Simulation summary

When PbNiI4 in C2/m, monoclinic is calculated with rev-vdW-DF2, the energy of formation is -0.61 eV per atom.